Computed values

HSE06 gives a K-for-Ba substitution (K_Ba) in Mg2BaSi2 (space group I4/mmm, #139) (1 in 5) a density of states within about 0.4 eV of the Fermi level of 0.163 states/eV per atom.
r2SCAN+rVV10 predicts that a Ni-for-Fe substitution (Ni_Fe) in FeCrCoO4 (space group Imma, #74) (1 in 4) (remark: not the ground state) has a density of states within about 0.4 eV of the Fermi level of 0.387 states/eV per atom, a spin polarisation near the Fermi level of 8.98 %, a net spin moment of the cell of 40.34 μB and a largest spin moment on one atom of 3.871 μB.
HSE06 gives AlIrTa (space group P-62m, #189) a density of states within about 0.4 eV of the Fermi level of 0.303 states/eV per atom.
r2SCAN predicts that Pt2LaSrP2 (space group P63/mmc, #194) has a density of states within about 0.4 eV of the Fermi level of 0.299 states/eV per atom.
PBEsol gives a P-for-N substitution (P_N) in WZrN (space group P4/nmm, #129) (1 in 8) a density of states within about 0.4 eV of the Fermi level of 0.823 states/eV per atom.
r2SCAN+SOC predicts that an Al-for-Ga substitution (Al_Ga) (site 2 of 3) in Ga4AuPt3Sr2 (space group C222, #21) (1 in 12) has a density of states within about 0.4 eV of the Fermi level of 0.473 states/eV per atom.
PBEsol predicts that a Ga-for-Si substitution (Ga_Si) in Al3FeY3Si2 (space group P-62m, #189) (1 in 6) has a density of states within about 0.4 eV of the Fermi level of 0.564 states/eV per atom.
PBEsol predicts that ordered Hf0.25Zr0.75Sb0.5P0.5 (space group P3m1, #156) has a density of states within about 0.4 eV of the Fermi level of 0.293 states/eV per atom.
HSEsol predicts that a Mg-for-Sc substitution (Mg_Sc) in FeMn3Sc2 (space group P63/mmc, #194) (1 in 12) has a density of states within about 0.4 eV of the Fermi level of 0.639 states/eV per atom, a spin polarisation near the Fermi level of -57.81 %, a net spin moment of the cell of 36.47 μB and a largest spin moment on one atom of 2.663 μB.
HSE06 gives a neutral Ge-on-Ru antisite defect (Ge_Ru) in NiRuCa2Ge2 (space group P-4m2, #115) (24-atom cell) a density of states within about 0.4 eV of the Fermi level of 0.388 states/eV per atom.
PBEsol gives Mn3BaAs3 (space group P63/m, #176) a density of states within about 0.4 eV of the Fermi level of 0.776 states/eV per atom, a spin polarisation near the Fermi level of 31.76 % and a largest spin moment on one atom of 0.453 μB.
r2SCAN+SOC gives Ag substituting for Zn in Sc4Pd2NiZn (space group R-3m) (1 in 4) a density of states within about 0.4 eV of the Fermi level of 0.669 states/eV per atom.
PBEsol+D3(BJ) gives a neutral Ga vacancy (V_Ga) (5-fold site) in Ga9Ag3Sr (space group P-1, #2) (26-atom cell) (remark: doubtful: a label or description may not fit the structure that was computed) a density of states within about 0.4 eV of the Fermi level of 0.333 states/eV per atom.
mBEEF gives a neutral Ti-on-W antisite in TiWB2 (space group Pmc21) (32-atom cell) a density of states within about 0.4 eV of the Fermi level of 0.231 states/eV per atom.
PBEsol predicts that MoW4Ta2 (space group R-3m, #166) has a density of states within about 0.4 eV of the Fermi level of 0.412 states/eV per atom.
PBEsol gives Mo substituting for Ta in TaCr2 (space group Fd-3m) (12.5% Mo) a density of states within about 0.4 eV of the Fermi level of 1.116 states/eV per atom.